Calculated properties

| Crystal | Symmetry | System | Functional | Remark | Result |
|---|---|---|---|---|---|
| amorphous Ga-Zn mixed oxide with a molar Ga-to-Zn ratio of 2:1 | - | Ga atom (with a share of the trapped electrons; neighbours O at 1.89, 1.89 and 1.94 Å; nearest metal Ga at 2.43 Å; 1.22 Å from the defect) at an O vacancy holding one H (charge -1; as H on metal; the missing O was bonded to 3 Ga; nearest metals Ga at 1.2 Å, Ga at 1.8 Å, Ga at 2.8 Å, Ga at 2.9 Å and Zn at 3.5 Å) | r²SCAN ΔSCF | not checked against measurements; a learned potential made the glass; metals trap two of the electrons; without the cell's charged background, about 0.2 eV higher per unit of positive charge | Ga 2p chemical shift in binding energy, referenced to the average of all Ga sites in the defect-free film -0.45 eV |
| MgO | Fm-3m | Co on Mg's site, net spin 0 μB at charge +1 and 1 μB at charge 0, in a metastable form at charge 0 | HISS | the spin is unsure; a lower electronic state was found; a real capture probably passes through an excited state; from an extrapolated curve; such barriers missed their lab check, and real ones can be far lower | classical e⁻ capture barrier (CCD curve crossing, q_initial = +1) 1.42 eV |
| yttrium aluminum nitride YAl3N4 | Cm, #8 | As atom occupying an Y lattice site, atomically ordered alloy, growth limit most favourable to defect formation, arsenic and yttrium chemical potentials of -0.75 and -2.89 eV, respectively, measured from the elements | r²SCAN with HSE06 band edges | the host itself is unstable; the chemical potentials are unsure; not checked against measurements | defect formation energy at the valence band maximum (q = -1) 6.01 eV; defect formation energy at the valence band maximum (q = -2) 9.85 eV |
| beta-yttrium fluoride | - | interstitial P, dopant-favourable growth limit, μ_P − μ_P(elemental) = 0 eV | r²SCAN with HSE06 band edges | a lower state may be missing; not checked against measurements | defect formation energy at the valence band maximum (q = +2) -3.26 eV; defect formation energy at the valence band maximum (q = +1) 1.14 eV; defect formation energy at the valence band maximum (q = 0) 6.60 eV; defect formation energy at the valence band maximum (q = -1) 12.76 eV; defect formation energy at the valence band maximum (q = -2) 20.30 eV; defect formation energy at the valence band maximum (q = -3) 27.62 eV |
| an O vacancy near the interface of HfO2 on GaAs(110) | - | 0.8 Å into the amorphous HfO2 from interface 1, the upper (110) face of GaAs against HfO2, at a site bonded to 1 Ga + 2 Hf | HSE06 hybrid DFT | one site in one model; a metastable level; the glass itself may hold the carrier; not converged with the cell's size; this method missed its lab check; includes rebonding | vertical charge transition level above the GaAs VBM (charge -1 → -2) 1.41 eV; lattice relaxation energy following the vertical -1 → -2 transition 0.37 eV; vertical charge transition level above the GaAs VBM (charge -2 → -1) 0.67 eV; lattice relaxation energy following the vertical -2 → -1 transition 0.37 eV; 1D configuration coordinate offset ΔQ, charge states -1/-2 4.1 amu^½ Å |
| Ta2N (ditantalum nitride) | P-31m, #162 | interstitial Br (Br(i)) diffusion, fast-diffusion direction, which lies in the (001) plane, HBr/H2 atmosphere at 1 bar per gas, dilute-limit model excluding compound formation | PBEsol + harmonic transition-state theory on rescaled r²SCAN geometries and vibrations | not checked against measurements; the lowest interstitial has a host atom off its site, which may take a high barrier to reach; in the undisturbed crystal it would dissolve less, bind to vacancies more strongly and perhaps move faster; the small cell strains the interstitial, raising its energy; the small cell strains the saddle, raising its energy; reaching this path from the most stable site may cost more | common logarithm of the permeability coefficient in atoms per metre per second at 100 °C -97.4; common logarithm of the permeability coefficient in atoms per metre per second at 400 °C -46.9; common logarithm of the permeability coefficient in atoms per metre per second at 800 °C -23.4 |
| a-In–Ga–Zn–O with cation ratio In:Ga:Zn = 5:1:6 | - | O atom (bonded to 1 In and 3 Zn; 3.92 Å from the defect) at an O vacancy holding two H (charge +2; as one H on metal and a hydroxyl; the missing O was bonded to 4 Zn; nearest metals Zn at 1.9 Å, Zn at 1.9 Å, Zn at 2.0 Å, Zn at 2.0 Å and Ga at 3.6 Å) | HSE06 on r²SCAN geometries | such values missed their lab check; a learned potential made the glass | ¹⁷O C_Q -2.33 MHz |
| Pt (platinum) | Fm-3m, #225 | diffusion of the Mo(Pt)-V(Pt) complex, path: the lowest for long-range travel | RPBE | an unconfirmed saddle; the same calculation in PBEsol missed its lab check | migration volume (positive if pressure raises the barrier) 4.0 Å^3; minimum ∂E_m/∂ε_biax over orientations, (111) plane, tensile strain positive -64 meV/%; dE_m/dε for in-plane biaxial strain, (111) plane (ε > 0 in tension, max. over orientations) -22 meV/%; lowest (signed) strain coefficient of the migration energy among orientations, under uniaxial tension along [100] -95 meV/%; maximum strain derivative of the migration barrier over orientations, uniaxial stress along [100] (tensile strain positive) 33 meV/% |
| amorphous Si3N4 with 4.3 NH2 and 4.3 NH per nm² | - | etch step (*N)2(*NH)SiF + HCl(g) → (*N)2SiClF···*NH2 (HCl adding across the Si-N back bond (to *NH)), at the Si that starts bonded to F at 1.61, N at 1.70, N at 1.78 and N at 1.82 Å, 1.16 nm² cell | HSE06-D3(BJ)//r²SCAN+rVV10 | not checked against measurements; a proton is already shared or passed in the adsorbed state; one patch of a glass that a learned potential made; one site of one small amorphous model; the surface is metastable, as it has a lower form | ΔE_ads prior to reaction (< 0 when bound) -1.17 eV |
| t-tellurium | - | substitutional Cl | DD-RSH-CAM | a charge may not be stable; this method missed its lab check | lowest thermodynamically stable charge state -1 e |
| α-cristobalite SiO2(101) with a single-silanol surface concentration of 4.9 × 10¹⁴ cm⁻² | - | reaction O-WF4(OH)* + H2O → O-WF3(OH)2* + HF (co-reactant's ligand exchange; following O-H* + WF6 → O-WF5* + HF and then O-WF5* + H2O → O-WF4(OH)* + HF; the grafted W is bonded to one O of the surface), periodic cell with a 1.63 nm² cross section | RPBE//r²SCAN+rVV10 | not checked against measurements | ΔE_ads of the pre-reaction complex (negative when bound) -0.42 eV; net energy change from isolated reactants to isolated products 0.38 eV; reaction energy at the best site found, after byproduct desorption and relative to the separated reactants 0.35 eV; pre-desorption reaction energy E_rxn (vs. separated reactants) 0.10 eV; gaseous product desorption energy 0.27 eV |
| Pd2Si | P-62m | dissolved Ta, rich limits set by the pure elements or spontaneous vacancies, ignoring other compounds | optB86b-vdW on r²SCAN geometries | not checked against measurements | equilibrium activation energy for diffusion by the interstitial mechanism, relative to its most stable site (Pd-rich limit) 4.12 eV; equilibrium activation energy for diffusion by the interstitial mechanism, relative to its most stable site (Si-rich limit) 3.65 eV |
| reaction Ru(acac)3* → Ru(acac)2* + acac* on Al-terminated RuAl(100) precovered with 2.5 CH3 per nm² | - | 1.61 nm² cell, acac: acetylacetonate | harmonic transition-state theory on r²SCAN+rVV10//rev-vdW-DF2 | the same calculation in rev-vdW-DF2 missed its lab check on clean surfaces' barriers; any barrier to entering the layer is left out; DFT didn't follow the whole path; may be too fast, as any rise to the separated fragments isn't counted | log10(reaction probability per collision from the gas) at 300 °C, site blocking by the layer ignored 0.0 |
| intermediate of the gas-phase addition Ta((CH3)3CN)(N(CH3)2)3 + SiH2Cl2 → Ta(SiH2ClNC(CH3)3)(N(CH3)2)3Cl | - | singlet, with both the reactant and the product bonds | r²SCAN-D4//ωB97X-D3(BJ) | not checked against measurements | enthalpy change from the free reactants at 298 K -10.7 kJ/mol |
| clean Si(001)-(2×1) surface | - | band of the antisymmetric Sn-H stretch of SnH3 bonded to Ge (one mode per cell) at the reacting site after the step SnH4(g) → SnH3* + H* (at neighbouring atoms of two dimers in one row (bare Ge and bare Ge)), lateral cell size 2.4 nm² | r²SCAN+rVV10 | the product may have lower forms | ν̃_harm 1934 cm⁻¹; 0→1 transition wavenumber (Morse oscillator estimate) 1870 cm⁻¹; ω_harm (D in place of H) 1375 cm⁻¹ |
| bare Cu(110) surface | - | band of the umbrella of CH3 bonded to N (mixed with the antisymmetric deformation of CH3 bonded to Si; 2 modes per cell) at the reacting site after the step SiMe3(NMe2) → SiMe3* + NMe2*, lateral cell size 1.1 nm² | r²SCAN+rVV10 | not checked against measurements; the product may have lower forms | infrared intensity I_⊥ (per cell, field perpendicular to the surface plane) 0.5 km/mol |
| gas-phase ligand-exchange TS for RhH(CO)4 + In(CH3)3 → Rh(CH3)(CO)4 + InH(CH3)2 | - | singlet pathway | ωB97X-D3(BJ) | - | d(Rh–H) of the breaking bond 2.77 angstrom; order of the breaking rhodium-hydrogen bond from Mayer analysis 0.17; d(In–C) of the breaking bond 2.32 angstrom; order of the breaking indium-carbon bond from Mayer analysis 0.63; r_Rh–C (forming bond) 2.82 angstrom; forming-bond Rh-C Mayer BO 0.27 |
| Au (gold) | Fm-3m, #225 | vacancy-mediated K diffusion, substitutional on the Au site, paired with V_Au | r2SCAN meta-GGA | not checked against measurements | barrier to long-range 3D migration 0.49 eV; highest transition-state energy among the impurity hops, referenced to the ground-state impurity–vacancy complex 0.49 eV; solute–vacancy binding energy (positive = attractive) 0.41 eV |
| gas-phase dissociative electron attachment e⁻ + MgCp(tBu) → Mg(tBu) + Cp⁻ | - | - | PBE0-D3(BJ)//ωB97X-D3(BJ) | not checked against measurements | thermochemical threshold E_th(0 K) 1.67 eV |
| reactant complex of the gas-phase protolysis WH2Cp2 + CH3CH2OH → WH(CH3CH2O)Cp2 + H2 | - | S = 0 | r²SCAN-D4//ωB97X-D3(BJ) | not checked against measurements | enthalpy change from the free reactants at 298 K -30.0 kJ/mol |
| transition state for C diffusion into Sc-terminated ScSi(010) | - | axes c < a < b, 1.7 C atoms/nm², between its most stable site up to 2.15 Å deep and that 2.15 to 4.3 Å deep | rev-vdW-DF2 | - | C z-coordinate relative to the top atoms of the clean slab (positive towards vacuum) -2.18 angstrom; r(C–nearest Si) 1.84 angstrom; r(C–nearest Sc) 2.16 angstrom; QTAIM charge of C -2.23 e |
| amorphous In2O3 | - | In atom (bonded to 6 O; to 5 O without the defect; 2.83 Å from the defect) at interstitial H (charge -1; as a hydroxyl; nearest metals In at 2.5 Å, In at 2.6 Å, In at 2.8 Å, In at 2.8 Å and In at 3.0 Å) | HSE06 on r²SCAN geometries | such values missed their lab check, which had only other elements; a learned potential made the glass; it may ionize in a larger cell; metals trap two of the electrons, and in HSE06 such forms are almost never as stable as charge +1; includes a lasting rearrangement of the glass | ¹¹⁵In quadrupolar coupling constant C_Q 325 MHz |
| wurtzite aluminum nitride | - | Cr atom occupying an Al lattice site, charge -2, spin 5/2, about C3v symmetry, nucleus: N with 3 Al at 1.82 Å and 1 Cr at 2.13 Å, 2.13 Å from the atom with the most spin | PBEsol on HSE06 geometries | - | isotropic hyperfine parameter A_iso of ¹⁴N -1.27 MHz; axial part b of the ¹⁴N hyperfine interaction (A∥ = a_iso + 2b) -0.19 MHz; ¹⁴N nuclear quadrupole coupling constant 0.21 MHz; net spin within the atom's Voronoi cell 0.080 electrons |
| a 3-atom Sn cluster on bare Ge(100), with buckled dimers (p(2×2)) | - | lowest flat-lying form | r²SCAN+rVV10 | the flat form isn't level | smallest Sn-Sn separation within the cluster 3.09 angstrom; shortest adsorbate–Ge(surface) distance 2.74 angstrom; total Bader charge of the cluster 0.86 e; net Hirshfeld spin moment of the cluster 0.0 μB; binding energy of the cluster to the surface, relative to the free cluster in the same frozen geometry (positive if bound) 6.76 eV |
| Ti (titanium) | P63/mmc, #194 | open step along [1-100] on the (0001) surface, stepped (11-29) face without reconstruction, monolayer steps, 6.5 Å terrace width, two alternating step edges averaged | RPBE on rescaled PBEsol geometries | the same calculation in r2SCAN+rVV10 missed its lab check | formation energy per step-edge period 441 meV; ledge energy per unit length 85.8 meV/Å |
| peracetic acid (PAA) oxidation of the Si–Si bond of the Si model cluster Si(OH)3–Si(SiH3)3 in aqueous solution | - | 3 additional explicit water molecules, 1 M etchant, stepwise oxidation | r²SCAN-D4/SMD//B3LYP-D4 | this method missed its lab check; the change with temperature is unreliable | decadic logarithm of the Eyring–Polanyi rate per bond in s⁻¹ at 80 °C with etchant at 1 mol dm⁻³ 2.6 |
| arsenic dangling bond with two Ga neighbours and one Al neighbour plus an added F atom, near an Al2O3/GaAs(001) (As-terminated) interface | - | in GaAs, 1.0 Å from the lower As-terminated GaAs(001)/Al2O3 interface (no. 2) | HSE06 hybrid DFT | one site in one model; the passivant doesn't stay bonded at the defect; the defect moves or rebonds away from this site | net spin polarization N↑ − N↓ in charge state -2 0.00 μB; shortest bond distance from the F atom, to a neighbouring Al, charge state -2 1.721 angstrom; atomic charge of F in the intrinsic atomic orbital basis, charge state -2 -0.60 e |
| HfO2/SiO2 on Si0.5Ge0.5(001) strained to Si | - | O atom (bonded to 1 Si at 1.71 Å and 3 Hf at 2.26 to 2.33 Å; 2.0 Å into the amorphous HfO2 from the SiO2/HfO2 interface nearest the channel's upper face) in a stack | PBEsol ΔSCF on HSE06 geometries | atoms' shifts narrowly missed their lab check; one small model of the interface; the alloy is an ordered stand-in; a final state kept from drawing electrons into an empty level; includes this model's interface dipole | O 1s binding energy shift with respect to the average peak position within the amorphous SiO2 on the upper surface of the channel -0.31 eV; initial-state contribution to the O 1s core-level shift relative to the mean line position inside the amorphous SiO2 on the upper face of the channel 0.60 eV; final-state contribution to the O 1s core-level shift relative to the mean line inside the amorphous SiO2 on the upper face of the channel -0.91 eV |
| elementary step HCOOH* → CHOH* + O* on CH2CHCHCH2-covered Ru(0001) with 2.0 preadsorbed CH2CHCHCH2 per nm² | - | simulation cell of 1.02 nm² in the surface plane | harmonic transition-state theory on r²SCAN+rVV10//rev-vdW-DF2 | the same calculation in rev-vdW-DF2 missed its lab check on clean surfaces' barriers; any barrier to entering the layer is left out | log10(reaction probability per collision from the gas) at 300 °C, site blocking by the layer ignored -2.8 |
| H-transfer step from adsorbed HCOOH to the Rh(100) surface, HCOOH* → HCOO* + H* | - | - | r²SCAN+rVV10//rev-vdW-DF2 | the same calculation in rev-vdW-DF2 missed its lab check | E_a from the adsorbed reactant 0.41 eV; transition-state level on the energy profile, with the gas-phase reactant as zero -0.57 eV |
| normal Si–O bond near the interface of SiO2 on Si0.75Ge0.25(001) with its lattice strained to that of Si | - | 0.8 Å into the amorphous SiO2 from interface 1, total charge 0, reaction: Si-O + HF → Si-F + H-O | RPBE | one path at one site in one model; not checked against measurements | activation energy of the forward reaction 1.64 eV; back-reaction barrier, E_b,rev 0.30 eV; reaction energy ΔE_r (E_FS − E_IS) 1.34 eV |
| P42/nmc tetragonal HfO2 containing 12.5% yttrium and 6.25% molybdenum on the metal sites | - | 0 GPa, Hf26Y4Mo2O64 quasirandom supercell, single configuration | GGA-PBEsol | not checked against measurements; the tetragonal cell is distorted, and is tetragonal only on average | average ion-clamped dielectric constant ε_∞ 5.26 |